| Compound | System | Theory | Remark | Result |
|---|---|---|---|---|
| oxygen vacancy (V_O) in the vicinity of the β-Ga$_2$O$_3$($\bar{2}$01)/amorphous Al$_2$O$_3$ interface | 6.0 Å on the β-Ga$_2$O$_3$ side of interface 1 | HISS | one site in one model; a metastable level in HSE06; the same calculation in HSE06 missed its lab check | ε(+2/+1) − E$_{VBM}$(β-Ga$_2$O$_3$) 4.33 eV; ε(+1/0) − E$_{VBM}$(β-Ga$_2$O$_3$) 3.60 eV |
| a Ga vacancy with added H near the interface of amorphous SiO2 on β-Ga2O3(-201) | 2.5 Å into the β-Ga2O3 from interface 1 | TASK | one site in one model; includes a wider rearrangement of the stack; the same calculation in HSE06 missed its lab check | ε(+2/+1) − E$_{VBM}$(β-Ga$_2$O$_3$) 0.89 eV; ε(+1/0) − E$_{VBM}$(β-Ga$_2$O$_3$) 0.66 eV; ε(0/-2) − E$_{VBM}$(β-Ga$_2$O$_3$) 1.24 eV |